Computed values

rev-vdW-DF2 run on TaSiC2 (P3m1) finished: electronic density of states near the Fermi level (within about 0.2 eV) = 0.288 states/eV per atom
DFT-LDA run on InAlN2 (Pmc21) finished: calculated Eg (direct) = 1.381 eV; vs experimental value: Al0.5In0.5N (alloy, wurtzite, P63mc): optical gap = 2.56 eV (film, sputtered on sapphire, degenerate n-type 10^20-10^21 cm-3, Burstein-Moss shifted)